Calculated properties

## amorphous SiO<sub>2</sub> with 1.4 free OH per nm², top Si atom (originally bonded to 4 O) carrying 4 OiPr (the surface has 4 H on its O atoms), lateral cell area of 1.45 nm²
r²SCAN+rVV10 results
remark: a state may be metastable; another Si also takes a fifth neighbour, which the equation doesn't show; one patch of a glass that a learned potential made; the site is in a strained three-membered ring; the surface is metastable, as it has a lower form
Bader partial charge on the silicon atom: 3.32 e
total Bader charge of the ligands: -3.27 e
Δz(Si), outward positive: 2.84 Å
residual coordination number of the Si atom to the surface: 0